Computed values

At the PBE0-D3(BJ) level, the gas-phase reaction AlH2F → AlH2 + F shows a reactant Al-F distance to the leaving group of 1.651 Å, a cumulative Wiberg-Mayer bond order of the leaving ligand to the remaining fragment of 0.66, a relaxed force constant of the dissociating bond of 451 N/m, a q$_{Bader}$(leaving ligand) in the reactant of -0.88 e and a non-ZPE-corrected dissociation energy to fragments in their unrelaxed geometries of 647 kJ mol⁻¹.